Calculated properties

[HSE06] KLi₂SbSe₄ (I4̄2m): theoretical widest gap near the Fermi level = 2.250 eV, theoretical gap between filled and empty levels = 2.250 eV
[r2SCAN] Ti₄AuGaC₂ (P6̄m2), (112̄0) facet, 4.6 Å film: mean distance to the nearest neighbour = 2.214 Å, distance between the film's outermost nuclei = 3.407 Å, shortest distance between two atoms = 1.978 Å
[PBEsol] full-Heusler MnCo₂Al (remark: doubtful): spin polarisation near the Fermi level = 84.81 %
[LDA] Ni₂AuSn₂ (P3m1), (112̄0) facet, 6.4 Å film: work function = 4.61 eV
[PBEsol] Ag₆ZnGa₅ (C2/m): formation energy = -0.03 eV/atom
[MS-PBEl] PtBiSe (P2₁3), (001) facet, 9.7 Å film: work function = 4.35 eV
[HSE03] Be2SeTe (I-42d), (110) surface, 5.7 Å film: theoretical smallest direct gap = 2.076 eV
[r2SCAN] L12 TaRh₃, Pt on the Ta site, 1 in 8: substitution energy = 3.17 eV
[HSE06] Sc₄GeS₂ (P2₁/m), Pb on the Ge site, 1 in 4: substitution energy = 0.91 eV
[HSE06] BaIr₂BAs (I4mm), (100) facet, 9.9 Å film: density of states within about 0.2 eV of the Fermi level = 0.287 states/eV per atom
[HSE06] Ga7PAs4Sb2 (C2), neutral As-on-Sb antisite (site 2 of 2), 28-atom cell, from the pure elements (remark: doubtful: it includes the strain energy of another functional's geometry): formation energy = -0.60 eV
[HSE06] Y₄CS₃ (I4/mmm), Cl on the S site (site 1 of 2), 1 in 12: substitution energy = 1.47 eV